Calculated properties

1. CaCu3Fe2Sb2O12 (Pn-3): r2SCAN+U net magnetic moment μ 0.35 Bohr magnetons per atom
2. CsLi₂P (#59): r2SCAN+rVV10 net magnetic moment μ 0.00 Bohr magnetons per atom
3. Ta₃ZnN (#63): r²SCAN net magnetic moment μ 0.00 Bohr magnetons per atom
4. orthorhombic yttrium manganite (#62): r2SCAN+U net magnetic moment μ 0.80 Bohr magnetons per atom; vs measured: YMnO3 (hexagonal, P63cm): saturation moment per atom 0.04 μB (in a saturating field, average per Mn over oxygen-deficient strained film on Al2O3 with coexisting ferromagnetic and antiferromagnetic regions, SQUID magnetometry)
5. VCr (Pm-3m): r²SCAN net magnetic moment μ 0.35 Bohr magnetons per atom
6. Ba₃Ga₃N₅ (#15): PBE0 net magnetic moment μ 0.00 Bohr magnetons per atom
7. Ag₂BeSnSe₄ (#121): r2SCAN+rVV10 net magnetic moment μ 0.00 Bohr magnetons per atom
8. monoclinic GaAlO₃ (#12): r²SCAN net magnetic moment μ 0.00 Bohr magnetons per atom
9. Ti₂GaSi₃ (#5): r²SCAN net magnetic moment μ 0.00 Bohr magnetons per atom
10. Ni₁₉Ge₁₂ (#5): r²SCAN net magnetic moment μ 0.00 Bohr magnetons per atom
11. Fe9O10 (P-1): HSE net magnetic moment μ 0.00 Bohr magnetons per atom
12. Ca₂Pt₂Ga (#15): r²SCAN net magnetic moment μ 0.00 Bohr magnetons per atom
13. Nd₃Cu₄Si₄ (#71): r²SCAN (remark: 4f moments left out) net magnetic moment μ 0.00 Bohr magnetons per atom
14. Ni₅Zn₂Sn (#65): r²SCAN net magnetic moment μ 0.00 Bohr magnetons per atom
15. Sc₃SeS₂ (#186): r²SCAN net magnetic moment μ 0.00 Bohr magnetons per atom
16. NbV₂P (#63): r²SCAN net magnetic moment μ 0.00 Bohr magnetons per atom